| Compound | Symmetry | System | Method | Remark | Result |
|---|---|---|---|---|---|
| Pt2PdNi6 | P42/mnm | (100) surface, 3.8 Å film | DFT-PBEsol | - | magnetic moment 0.68 μ_B/atom |
| Ta2Nb4CN5 | Pmm2, #25 | W substituting for Ta (W_Ta) (next to 6 N), 1 of 8 replaced | DFT-PBEsol | - | N(E) within ~0.4 eV of E_F 0.260 states/eV per atom |
| SrRhPF | P4/nmm, #129 | Ir substituting for Rh (Ir_Rh), 1 of 8 replaced | vdW-DF3-opt1 | doubtful: it includes the strain energy of another functional's geometry | ΔE_sub 0.33 eV |
| Au3Ag7Zn | P3 | - | DFT-HSE06 | doubtful | N(E) within ~0.4 eV of E_F 0.205 states/eV per atom |
| Fr2ScInCl6 | Fm-3m, #225 | - | PET-MAD-S 1.6 (machine-learned potential) | - | polycrystalline longitudinal elastic wave velocity v_l 2.766 km s⁻¹; speed of sound (shear waves, polycrystal) 1.388 km s⁻¹; Θ_D (elastic) 144.4 K |
| CaAuZn2Ge | I4mm, #107 | neutral Zn-site vacancy (V_Zn), supercell of 25 atoms | rev-vdW-DF2 | - | N(E) within ~0.4 eV of E_F 0.392 states/eV per atom |
| Ti3Au2In | P4/mmm | neutral Ti-on-In antisite, 24-atom cell | DFT-PBEsol | doubtful | cell spin magnetic moment 1.655 μB |
| Sc3In3TiSe8 | R-3m | - | r²SCAN+D3(BJ)-ATM | - | ΔH_f -1.35 eV/atom |
| W2B3 | Imm2, #44 | (100) face, 12.1 Å slab | HISS | doubtful: it includes the strain energy of another functional's geometry | surface energy per unit area 3.79 J m⁻² |
| HfAgZn | P-62m, #189 | neutral Ag-site vacancy (V_Ag) (next to 2 Ag, 6 Hf and 3 Zn), 27-atom supercell, referenced to the pure elements | DFT-r2SCAN | - | ΔE_f 1.39 eV |
| Ni2B | I4/mcm | In substituting for B, 1 in 8 | DFT-HSE06 | - | N(E) within ~0.4 eV of E_F 0.386 states/eV per atom |
| ordered In0.4Al0.6Sb | I-4m2, #119 | (100) face, 6.7 Å slab | DFT-PBEsol | - | surface energy per unit area 0.58 J m⁻² |
| CaNi2Ga | P63/mmc, #194 | - | DFT-PBEsol | - | bulk modulus B_0 72 GPa |
| Ti3Cu2Al4 | C2/m, #12 | (001) face, 13.5 Å slab | PET-OMAD-S (machine-learned potential) | - | surface energy per unit area 1.74 J m⁻² |
| ZrTaAlC | P63mc, #186 | (10-10) face, 13.7 Å slab | r²SCAN+SOC | - | workfunction 3.94 eV |
| K3Sb2 | C2/c, #15 | (110) face, 6.4 Å slab | DFT-r2SCAN | - | surface energy per unit area 0.19 J m⁻² |